With DD-r²SCAN, we obtain for a B-for-Ge substitution (B_{Ge}) in quartz-type germanium oxide (net magnetization 1 μB (q = 0), 0 μB (q = -1)) (remark: other motions may carry the capture; the carrier changes its orbital on the way; one vibration describes it poorly; such barriers missed their lab check, and real ones can be far lower) a nonradiative hole capture barrier in the Marcus approximation, charge state -1 before capture of 0.28 eV.
With HSE06 hybrid DFT, we obtain for a vacant Sc site (Va_{Sc}) in cubic scandium(III) oxide (space group Ia3̄) (Sc site with 6 O ligands, mean bond length 2.12 Å, net spin moment 0 μB when the charge is -1 and 1 μB when it is -2, metastable geometry at charge -2) (remark: one charge is never the lowest (negative U); a lower electronic state was found; the carrier changes its orbital on the way; one vibration describes it poorly; such barriers missed their lab check, and real ones can be far lower) a Marcus barrier for electron capture in charge state -1 of 0.01 eV, a classical activation energy for hole capture at charge -2, from the CC diagram of 0.25 eV and a nonradiative hole capture barrier in the Marcus approximation, charge state -2 before capture of 0.12 eV.
With HISS, we obtain for a Pb-for-Zn substitution (Pb_{Zn}) in zinc-blende ZnS (space group F4̄3m) (net magnetization 0 μB (q = +2), 1 μB (q = +1)) (remark: such barriers missed their lab check, and real ones can be far lower) a Marcus barrier for electron capture in charge state +2 of 2.02 eV, a classical activation energy for hole capture at charge +1, from the CC diagram of 0.06 eV and a nonradiative hole capture barrier in the Marcus approximation, charge state +1 before capture of 0.04 eV.
Calculations on Cd on Ga's site next to Zn on Ga's site in wurtzite GaN (space group P63mc) (net spin 2 μB at charge 0 and 1 μB at charge -1) with HISS (remark: such barriers missed their lab check, and real ones can be far lower) yield a nonradiative hole capture barrier in the Marcus approximation, charge state -1 before capture of 0.00 eV.
Calculations on a W-for-Hf substitution next to a Si-for-Hf substitution (W_{Hf}–Si_{Hf}) in monoclinic hafnium dioxide (space group P2₁/c) (net spin moment: 1 μB for charge +1, 2 μB for charge 0, metastable defect configuration for charge 0) with HSE06 hybrid DFT (remark: the host also self-traps holes; such barriers missed their lab check, and real ones can be far lower) yield a nonradiative hole capture barrier in the Marcus approximation, charge state 0 before capture of 2.33 eV.
With HSE06 hybrid DFT, we obtain for a H interstitial next to a vacant N site (Hᵢ–Va_{N}) in beta-trisilicon tetranitride (space group P6₃/m) (N site with 3 Si ligands, mean bond length 1.73 Å, net spin moment 0 μB when the charge is 0 and 1 μB when it is -1, metastable geometry at charge -1) (remark: one charge is never the lowest (negative U); such barriers missed their lab check, and real ones can be far lower) a Marcus barrier for electron capture in charge state 0 of 0.01 eV.
With HSE06 hybrid DFT, we obtain for a H interstitial next to a C-for-O substitution (Hᵢ–C_{O}) in bixbyite indium sesquioxide (net magnetization 1 μB (q = 0), 0 μB (q = -1)) (remark: one charge is never the lowest (negative U); the carrier changes its orbital on the way; the host also self-traps holes; such barriers missed their lab check, and real ones can be far lower) a nonradiative hole capture barrier in the Marcus approximation, charge state -1 before capture of 0.46 eV.
With HISS, we obtain for interstitial H in wurtzite BeO (space group P63mc) (net spin 0 μB at charge +1 and 1 μB at charge 0, in a metastable form at charge +1) (remark: one charge is never the lowest (negative U); one vibration describes it poorly; the carrier changes its orbital on the way; such barriers missed their lab check, and real ones can be far lower) a Marcus barrier for electron capture in charge state +1 of 0.00 eV.
Calculations on a Cd-for-Ti substitution (Cd_{Ti}) in tetragonal strontium titanium oxide (net spin moment: 1 μB for charge +1, 0 μB for charge 0, metastable defect configuration for charge 0) with HSE06 hybrid DFT (remark: depends on the cell's size; may include a distortion of the host itself; from an extrapolated curve; such barriers missed their lab check, and real ones can be far lower) yield a Marcus barrier for electron capture in charge state +1 of 0.37 eV, a classical activation energy for hole capture at charge 0, from the CC diagram of 0.14 eV and a nonradiative hole capture barrier in the Marcus approximation, charge state 0 before capture of 0.15 eV.
Calculations on a Ca-for-Sn substitution (Ca_{Sn}) in cassiterite (tin(IV) oxide) (net magnetization 2 μB (q = 0), 1 μB (q = -1)) with HISS (remark: such barriers missed their lab check, and real ones can be far lower) yield a Marcus barrier for electron capture in charge state 0 of 0.21 eV and a nonradiative hole capture barrier in the Marcus approximation, charge state -1 before capture of 0.00 eV.
With r2SCAN meta-GGA, we obtain for a C interstitial (Cᵢ) in m-zirconium oxide (net spin moment: 1 μB for charge -3, 0 μB for charge -4, metastable defect configuration for charge -4) (remark: one charge is never the lowest (negative U); the same atoms are lower as another defect; the host also self-traps holes; such barriers missed their lab check, and real ones can be far lower) a nonradiative hole capture barrier in the Marcus approximation, charge state -4 before capture of 1.16 eV.
Calculations on a Mg-for-Si substitution (Mg_{Si}) in 3C-carborundum (space group F4̄3m) (net magnetization 2 μB (q = 0), 1 μB (q = -1)) with HSE06 hybrid DFT (remark: such barriers missed their lab check, and real ones can be far lower) yield a Marcus barrier for electron capture in charge state 0 of 0.87 eV and a nonradiative hole capture barrier in the Marcus approximation, charge state -1 before capture of 0.15 eV.
With HISS, we obtain for S on O's site next to a vacancy of O in beta-Ga2O3 (space group C2/m) (on the O site with 3 Ga neighbours at a mean 1.91 Å and the O site with 3 Ga neighbours at a mean 1.87 Å, net spin 1 μB at charge +1 and 0 μB at charge 0, in a metastable form at charge +1) (remark: one charge is never the lowest (negative U); the host also self-traps holes; such barriers missed their lab check, and real ones can be far lower) a nonradiative hole capture barrier in the Marcus approximation, charge state 0 before capture of 0.33 eV.
With r2SCAN meta-GGA, we obtain for a native C interstitial (Cᵢ) in cubic diamond (carbon) (net magnetization 1 μB (q = +1), 0 μB (q = 0)) (remark: the spin is unsure; may be a broken-symmetry spin state; the carrier changes its orbital on the way; such barriers missed their lab check, and real ones can be far lower) a nonradiative hole capture barrier in the Marcus approximation, charge state 0 before capture of 0.27 eV.
Calculations on a vacant O site next to a C-for-Si substitution (Va_{O}–C_{Si}) in low quartz (silicon(IV) oxide) (net spin moment: 0 μB for charge +2, 1 μB for charge +1, metastable defect configuration for charge +1) with r2SCAN meta-GGA (remark: one charge is never the lowest (negative U); an unsure charge correction; other motions may carry the capture; such barriers missed their lab check, and real ones can be far lower) yield a Marcus barrier for electron capture in charge state +2 of 0.08 eV.
Calculations on a N-for-O substitution (N_{O}) in hexagonal lanthanum(III) oxide (space group P3̄m1) (net spin moment: 1 μB for charge +6, 0 μB for charge +5, metastable defect configuration for charge +5) with r2SCAN meta-GGA (remark: it has rearranged away from the named sites; one charge is never the lowest (negative U); an unsure charge correction; one charge would lose its carrier to a band; one vibration describes it poorly; the host also self-traps holes; from an extrapolated curve; such barriers missed their lab check, and real ones can be far lower) yield a nonradiative hole capture barrier in the Marcus approximation, charge state +5 before capture of 0.90 eV.
With HSE06 hybrid DFT, we obtain for an O interstitial next to substitutional S (Oᵢ–S_{Si}) in elemental silicon (Si) (net magnetization 0 μB (q = +2), 1 μB (q = +1)) (remark: other motions may carry the capture; the carrier moves to other atoms on the way, and a lower barrier may exist; such barriers missed their lab check, and real ones can be far lower) a Marcus barrier for electron capture in charge state +2 of 0.29 eV.
Calculations on a Pt-for-In substitution (Pt_{In}) in indium monophosphide (InP) (net magnetization 3 μB (q = 0), 2 μB (q = -1)) with r2SCAN meta-GGA (remark: the spin is unsure; such barriers missed their lab check, and real ones can be far lower) yield a Marcus barrier for electron capture in charge state 0 of 0.08 eV and a nonradiative hole capture barrier in the Marcus approximation, charge state -1 before capture of 0.36 eV.
Calculations on a Si-vacancy complex (Va_{Ge}–Si_{Ge}) in germanium (Ge) (net magnetization 1 μB (q = -1), 2 μB (q = -2)) with DD-r²SCAN (remark: the spin is unsure; the pair isn't bound at some charges; such barriers missed their lab check, and real ones can be far lower) yield a Marcus barrier for electron capture in charge state -1 of 0.77 eV and a nonradiative hole capture barrier in the Marcus approximation, charge state -2 before capture of 0.73 eV.
Calculations on an Au-for-Si substitution (Au_{Si}) in zinc-blende Si₀.₅Ge₀.₅ (space group F4̄3m) (atomically ordered alloy, net magnetization 1 μB/cell (q = 0), 0 μB/cell (q = -1)) with HSE06 hybrid DFT (remark: the spin is unsure; such barriers missed their lab check, and real ones can be far lower) yield a Marcus barrier for electron capture in charge state 0 of 0.60 eV and a nonradiative hole capture barrier in the Marcus approximation, charge state -1 before capture of 0.29 eV.
With r2SCAN meta-GGA, we obtain for a vacant Ti site (Va_{Ti}) in anatase titanium(IV) oxide (net spin moment: 1 μB for charge -1, 0 μB for charge -2, metastable defect configuration for charge -1) (remark: one charge is never the lowest (negative U); from an extrapolated curve; such barriers missed their lab check, and real ones can be far lower) a Marcus barrier for electron capture in charge state -1 of 0.00 eV.
With r2SCAN meta-GGA, we obtain for C on O's site in HfZrO4 (space group Pc) (on the O site with 2 Hf + 2 Zr neighbours at a mean 2.19 Å, net spin 1 μB at charge -1 and 0 μB at charge -2) (remark: one charge is never the lowest (negative U); the host also self-traps holes; such barriers missed their lab check, and real ones can be far lower) a nonradiative hole capture barrier in the Marcus approximation, charge state -2 before capture of 0.42 eV.
Calculations on a P-for-Si substitution (P_{Si}) in sinoite (disilicon dinitride oxide) (net magnetization 0 μB (q = -1), 1 μB (q = -2)) with HISS (remark: it has rearranged away from the named sites; one charge is never the lowest (negative U); other motions may carry the capture; one vibration describes it poorly; the carrier changes its orbital on the way; from an extrapolated curve; such barriers missed their lab check, and real ones can be far lower) yield a nonradiative hole capture barrier in the Marcus approximation, charge state -2 before capture of 1.78 eV.
With r2SCAN meta-GGA, we obtain for Sb on Cd's site in zinc-blende CdTe (space group F-43m) (net spin 1 μB at charge +2 and 0 μB at charge +1) (remark: one charge would lose its carrier to a band; such barriers missed their lab check, and real ones can be far lower) a Marcus barrier for electron capture in charge state +2 of 1.83 eV, a classical activation energy for hole capture at charge +1, from the CC diagram of 0.16 eV and a nonradiative hole capture barrier in the Marcus approximation, charge state +1 before capture of 0.15 eV.